Computed values

Q: What does OFR2 give for SrZn2Sn2 (space group P2_1/m, #11)?
A: The ΔHf is -0.39 eV per atom.

Q: What does r2SCAN meta-GGA give for LaPt2Zn2 (space group P4/mmm, #123)?
A: The ΔHf is -0.89 eV per atom.

Q: What does r2SCAN+D3(BJ) give for PtNb2S6 (space group C2/m, #12)?
A: The ΔHf is -0.94 eV per atom.

Task: estimate the SevenNet-l3i5 (machine-learned potential) result for CrCo2NiN (space group P4/mmm, #123).
Answer: ΔHf -0.08 eV per atom

Task: estimate the rev-vdW-DF2 result for CrAs2Se6 (space group R3, #146).
Answer: ΔHf -0.04 eV per atom

Q: What does PET-OMat-S (machine-learned potential) give for MoCr4Al (space group F-43m, #216)?
A: The ΔHf is -0.05 eV per atom.

Task: estimate the r2SCAN meta-GGA result for Ni2Pd2Sn3 (space group Amm2, #38).
Answer: ΔHf -0.15 eV per atom

Task: estimate the MACE-MPA-0 (machine-learned potential) result for LaY2O4I (space group P4/mmm, #123).
Answer: ΔHf -3.29 eV per atom

Task: estimate the r2SCAN meta-GGA result for CuZnTe2 (space group P3m1, #156).
Answer: ΔHf -0.28 eV per atom

Q: What does DFT (PBEsol) give for Ti3Mo3CN2 (space group P31m)?
A: The ΔHf is -0.85 eV per atom.

Task: estimate the PET-OMat-S (machine-learned potential) result for GeCoSi (space group Pnma, #62).
Answer: ΔHf -0.11 eV per atom

Task: estimate the DFT (PBEsol) result for ordered Sn0.5Ge0.5Te (space group P4/mmm, #123).
Answer: ΔHf -0.16 eV per atom

Q: What does SevenNet-0 (machine-learned potential) give for C4H9Sb7 (space group P2_1/m, #11) (remark: doubtful: it includes the strain energy of another functional's geometry)?
A: The ΔHf is 0.23 eV per atom.

Q: What does mBEEF give for MgAgZn2S4 (space group Ama2) (remark: doubtful: it includes the strain energy of another functional's geometry)?
A: The ΔHf is -0.77 eV per atom.

Task: estimate the SCAN result for Cd2SnO4 (space group C2/m, #12) (remark: doubtful: it includes the strain energy of another functional's geometry).
Answer: ΔHf -1.46 eV per atom

Task: estimate the rSCAN result for InAg2Sb (space group P4/mmm, #123) (remark: doubtful: it includes the strain energy of another functional's geometry).
Answer: ΔHf 0.17 eV per atom

Q: What does HSE06 hybrid DFT give for Hf2MnIr2NiAl2 (space group P-4m2, #115)?
A: The ΔHf is -0.71 eV per atom.

Q: What does MACE-MPA-0 (machine-learned potential) give for Pd2ScTe3 (space group P-3m1)?
A: The ΔHf is -0.55 eV per atom.

Task: estimate the DFT (PBEsol) result for CsCuBr3 (space group P6_3/mmc, #194) (remark: doubtful).
Answer: ΔHf -1.03 eV per atom

Task: estimate the optB88-vdW result for NbMoW4CN5 (space group Pm, #6) (remark: doubtful: it includes the strain energy of another functional's geometry).
Answer: ΔHf -0.49 eV per atom

Task: estimate the SG4 result for Mo6C5 (space group C2/m).
Answer: ΔHf -0.04 eV per atom

Q: What does RPA@r2SCAN give for CO2 (space group Pbcn, #60)?
A: The ΔHf is -1.37 eV per atom.

Task: estimate the HSE06 hybrid DFT result for ZnCu7 (space group Fm-3m) (remark: doubtful: it includes the strain energy of another functional's geometry).
Answer: ΔHf -0.03 eV per atom

Task: estimate the r2SCAN+rVV10 result for CdAt2 (space group I-42d, #122) (remark: doubtful: it includes the strain energy of another functional's geometry).
Answer: ΔHf -0.73 eV per atom